Simulation summary

Within r2SCAN meta-GGA, an O atom (bonded to 1 Ga and 2 Zn; 3.59 Å from the defect) at an O vacancy holding one H (charge -1; as H on metal; the missing O was bonded to 2 In and 1 Zn; nearest metals In at 2.0 Å, In at 2.1 Å, Zn at 2.7 Å, Zn at 3.5 Å and In at 3.6 Å) in amorphous InGaZnO4 of low density (5.53 g/cm³) (remark: such values missed their lab check; a learned potential made the glass; it may ionize in a larger cell; metals trap two of the electrons, and in HSE06 such forms are almost never as stable as charge +1) is found to have a C_Q(¹⁷O) of 5.28 MHz and an asymmetry ηQ of the quadrupole coupling tensor of 0.52.